Within r²SCAN+rVV10, a SrTiO3-based perovskite alloy with 4 La on the Sr sublattice and 4 Ga on the Ti sublattice per 8 formula units (disorder modeled by one quasirandom supercell at zero stress) (remark: not checked against measurements) is found to have an E_form from 0.5 perovskite-type SrTiO3 and 0.5 perovskite-type LaGaO3 of 15.6 meV per formula unit.